{"formula": "Ru(0001) (clean surface)", "case": "reaction Ru(acac)2(CO)2 → Ru(acac)2(CO)* + CO* (Ru(acac)2(CO)2 = bis(acetylacetonato)dicarbonylruthenium) at a full inhibitor layer of aniline (bound by aniline → C6H6N* + ½ H2; 1.9 per nm²), less one molecule per cell,, 1.57 nm² cell, gas at 10 Pa", "xc": "transition-state theory on rev-vdW-DF2//r²SCAN+rVV10", "remark": "not checked against measurements; with estimated vibrations", "Ea(from adsorbed state, 250 °C) in the Arrhenius rate law [eV]": 0.15, "log10 of the forward rate constant from the adsorbed state (s⁻¹) at 250 °C": 11.6, "log10 of the rate constant of the reverse reaction in s⁻¹ at 250 °C": 6.3, "log10 of the probability of reaction per gas-surface collision at 250 °C": 0.0}
{"formula": "amorphous SiO2 with 4.1 OH per nm²", "case": "reaction OH* + MeSO3H → O3SMe* + H2O (MeSO3H = methanesulfonic acid), 1.45 nm² cell, gas at 10 Pa", "xc": "transition-state theory on optB88-vdW//r²SCAN+rVV10", "remark": "r2SCAN+rVV10 missed its lab check on sticking probabilities; one patch of a glass that a learned potential made; the slab has a lower form", "Ea(from adsorbed state, 250 °C) in the Arrhenius rate law [eV]": 0.70, "log10 of the forward rate constant from the adsorbed state (s⁻¹) at 250 °C": 4.2, "log10 of the rate constant of the reverse reaction in s⁻¹ at 250 °C": 8.4, "log10 of the probability of reaction per gas-surface collision at 250 °C": -1.8}
{"formula": "amorphous Al₂O₃ surface with an OH density of 7.2 nm⁻²", "case": "reaction [C6H6N]* + WF6 → F* + [C6H6N]WF5 at a full inhibitor layer of aniline (bound by aniline + OH* → C6H6N* + H2O; 4.5 per nm²), less one molecule per cell,, 1.11 nm² cell, gas at 10 Pa", "xc": "transition-state theory on rev-vdW-DF2//r²SCAN+rVV10", "remark": "not checked against measurements; from a constrained structure, not a true saddle; one patch of a glass that a learned potential made; the slab has a lower form; with estimated vibrations", "Ea(from adsorbed state, 400 °C) in the Arrhenius rate law [eV]": 1.39, "log10 of the forward rate constant from the adsorbed state (s⁻¹) at 400 °C": 2.9, "log10 of the probability of reaction per gas-surface collision at 400 °C": -11.8}
{"formula": "W(110) (clean surface)", "case": "reaction HfCp(NMe2)3 → C11H22HfN3* + H* (by C-H scission; HfCp(NMe2)3 = (cyclopentadienyl)tris(dimethylamido)hafnium) at a full inhibitor layer of hexafluoroacetylacetone (enol) (bound by Hhfac → C5HO2F6* + ½ H2; 2.0 per nm²), 1.48 nm² cell, gas at 10 Pa", "xc": "transition-state theory on rev-vdW-DF2//r²SCAN+rVV10", "remark": "not checked against measurements; with estimated vibrations", "Ea(from adsorbed state, 250 °C) in the Arrhenius rate law [eV]": 0.35, "log10 of the forward rate constant from the adsorbed state (s⁻¹) at 250 °C": 4.8, "log10 of the probability of reaction per gas-surface collision at 250 °C": -7.5}
{"formula": "a-Si₃N₄ with an areal density of 4.3 per nm² for NH₂ and 4.3 per nm² for NH", "case": "reaction N-H* + Ru(EtCp)2 → N-Ru(EtCp)* + EtCpH (Ru(EtCp)2 = bis(ethylcyclopentadienyl)ruthenium) at a full inhibitor layer of trichloro(propyl)silane (bound by Si(nPr)Cl3 + H* → SiC3H7Cl2* + HCl; 2.6 per nm²), 1.16 nm² cell, gas at 10 Pa", "xc": "transition-state theory on optB88-vdW//r²SCAN+rVV10", "remark": "not checked against measurements; a higher saddle may lie on the way; its edge-sharing tetrahedra may be unusually reactive; one patch of a glass that a learned potential made; the slab has a lower form; with estimated vibrations", "Ea(from adsorbed state, 250 °C) in the Arrhenius rate law [eV]": 3.93, "log10 of the forward rate constant from the adsorbed state (s⁻¹) at 250 °C": -24.9, "log10 of the rate constant of the reverse reaction in s⁻¹ at 250 °C": 2.9, "log10 of the probability of reaction per gas-surface collision at 250 °C": -32.9}
{"formula": "Cu(111) (clean surface)", "case": "reaction RuO4 → RuO4* (between the inhibitors) at a full inhibitor layer of benzenethiol (bound by PhSH → C6H5S* + ½ H2; 5.4 per nm²), less one molecule per cell,, 1.48 nm² cell, gas at 10 Pa", "xc": "transition-state theory on optB88-vdW//r²SCAN+rVV10", "remark": "not checked against measurements; from a constrained structure, not a true saddle; the adsorbed precursor is ionized, so this holds only at about one per cell; the inhibitors move aside, over an unknown barrier; the top may be a constrained point on the way into the layer; with estimated vibrations", "Ea(from adsorbed state, 250 °C) in the Arrhenius rate law [eV]": 0.92, "log10 of the forward rate constant from the adsorbed state (s⁻¹) at 250 °C": 3.2}
{"formula": "Mo(110) (clean surface)", "case": "reaction MoOF4 → MoOF3* + F* at a full inhibitor layer of (dimethylamino)trimethylsilane (bound by SiMe3(NMe2) → SiC5H14N* + ½ H2; 2.0 per nm²), 1.54 nm² cell, gas at 10 Pa", "xc": "transition-state theory on optB88-vdW//r²SCAN+rVV10", "remark": "not checked against measurements; the inhibitors move aside, over an unknown barrier; with estimated vibrations", "Ea(from adsorbed state, 400 °C) in the Arrhenius rate law [eV]": 0.13, "log10 of the forward rate constant from the adsorbed state (s⁻¹) at 400 °C": 12.3, "log10 of the rate constant of the reverse reaction in s⁻¹ at 400 °C": 12.2, "log10 of the forward turnover frequency in s⁻¹ at 400 °C, neglecting the reverse reaction": 4.2}
{"formula": "TiN (100), bare", "case": "reaction Ru(tmm)(CO)3 → Ru(tmm)(CO)2* + CO* (Ru(tmm)(CO)3 = tricarbonyl(trimethylenemethane)ruthenium) at a full inhibitor layer of butanethiol (bound by BuSH → C4H9S* + ½ H2; 5.6 per nm²), less one molecule per cell,, 1.78 nm² cell, gas at 10 Pa", "xc": "transition-state theory on optB88-vdW//r²SCAN+rVV10", "remark": "not checked against measurements; a structure isn't fully relaxed; an upper limit; from a constrained structure, not a true saddle; the inhibitors move aside, over an unknown barrier; the reference layer relaxed to a lower form; the true top may be higher; with estimated vibrations", "Ea(from adsorbed state, 250 °C) in the Arrhenius rate law [eV]": 2.67, "log10 of the forward rate constant from the adsorbed state (s⁻¹) at 250 °C": -14.4, "log10 of the probability of reaction per gas-surface collision at 250 °C": -27.2}
{"formula": "Co(0001) (clean surface)", "case": "reaction [C4H7O]* + HfCl4 → Cl* + [C4H7O]HfCl3* at a full inhibitor layer of butanal (bound by butanal → C4H7O* + ½ H2; 6.1 per nm²), less one molecule per cell,, 1.47 nm² cell, gas at 10 Pa", "xc": "transition-state theory on r²SCAN+rVV10", "remark": "not checked against measurements; from a constrained structure, not a true saddle; the reference layer relaxed to a lower form; the top may be a constrained point on the way into the layer; with estimated vibrations", "Ea(from adsorbed state, 250 °C) in the Arrhenius rate law [eV]": 0.59, "log10 of the attempt frequency for reaction from the adsorbed state in s⁻¹ at 250 °C": 12.4, "log10 of the forward rate constant from the adsorbed state (s⁻¹) at 250 °C": 6.7, "log10 of the rate constant of the reverse reaction in s⁻¹ at 250 °C": -0.6, "log10 of the forward turnover frequency in s⁻¹ at 250 °C, neglecting the reverse reaction": -3.2}
{"formula": "amorphous TiO₂ surface with an OH density of 4.1 nm⁻²", "case": "reaction [C4H10O3P]H* + HfCl4 → [C4H10O3P]HfCl3* + HCl at a full inhibitor layer of butylphosphonic acid (bound by BuPO3H2 + OH* → PC4H10O3* + H2O; 3.4 per nm²), 1.46 nm² cell, gas at 10 Pa", "xc": "transition-state theory on r²SCAN+rVV10", "remark": "not checked against measurements; an unconfirmed saddle; one patch of a glass that a learned potential made; with estimated vibrations", "Ea(from adsorbed state, 250 °C) in the Arrhenius rate law [eV]": 0.91, "log10 of the attempt frequency for reaction from the adsorbed state in s⁻¹ at 250 °C": 13.1, "log10 of the forward rate constant from the adsorbed state (s⁻¹) at 250 °C": 4.3, "log10 of the probability of reaction per gas-surface collision at 250 °C": 0.0}
{"formula": "amorphous HfO₂ surface with an OH density of 6.7 nm⁻²", "case": "reaction WCl5 → WCl4* + Cl*, 1.19 nm² cell, gas at 10 Pa", "xc": "transition-state theory on rev-vdW-DF2//r²SCAN+rVV10", "remark": "this method missed its lab check on sticking probabilities; a higher saddle may lie on the way; includes a rearrangement of the surface; one patch of a glass that a learned potential made; other bonds change too", "Ea(from adsorbed state, 250 °C) in the Arrhenius rate law [eV]": 0.32, "log10 of the forward rate constant from the adsorbed state (s⁻¹) at 250 °C": 8.8, "log10 of the forward turnover frequency in s⁻¹ at 250 °C, neglecting the reverse reaction": 4.1}
{"formula": "native oxide of tungsten, modeled as amorphous WO₃ with 4.1 OH per nm²", "case": "reaction Hacac → acac* + H* (by O-H scission; Hacac = acetylacetone (enol)), 1.46 nm² cell, gas at 10 Pa", "xc": "transition-state theory on optB88-vdW//r²SCAN+rVV10", "remark": "r2SCAN+rVV10 missed its lab check on sticking probabilities; from a constrained structure, not a true saddle; one patch of a glass that a learned potential made; with estimated vibrations", "Ea(from adsorbed state, 250 °C) in the Arrhenius rate law [eV]": 0.65, "log10 of the forward rate constant from the adsorbed state (s⁻¹) at 250 °C": 6.7, "log10 of the rate constant of the reverse reaction in s⁻¹ at 250 °C": 5.0, "log10 of the forward turnover frequency in s⁻¹ at 250 °C, neglecting the reverse reaction": 2.3}